{"compound": "ZrSnO4", "space_group": "Cmmm", "method": "HSE06 hybrid DFT", "calculated smallest direct gap [eV]": 4.056}
{"compound": "Ti2PbSrO6", "space_group": "I4mm", "system": "under uniaxial strain of -2.25% in the [001] direction", "method": "WC", "calculated smallest direct gap [eV]": 2.035}